Q: What does r²SCAN+rVV10 give for a surface Si atom (bonded to F and 2 Si, and to N of the adsorbate; 1.3 Å below the adsorbate-free surface's top heavy atom) beside intact adsorbed SiMe3(NMe2) on Si(100)-(2×1) with the dangling bond of every dimer atom saturated by one F (adsorbate coverage of 0.85 per nm²)?
A: The bond length Si-F is 1.71 Å, the shortest bond length Si-Si is 2.38 Å, the longest bond length Si-Si is 2.39 Å and the bond length Si-N (to the adsorbate) is 2.00 Å.